Calculated properties

[G₀W₀@r²SCAN] TiNaRbO3 (space group No. 63): least direct gap by G0W0 from r2SCAN = 6.34 eV, excess of the least direct gap over the band gap by G0W0 from r2SCAN = 0.08 eV
[DFT (PBE)] Cu4ZrBa (space group No. 191): density = 6.56 g/cm³, energy above competing phases = 61 meV/atom, cohesive energy = 3.78 eV/atom, states at Fermi level = 0.92 per eV per atom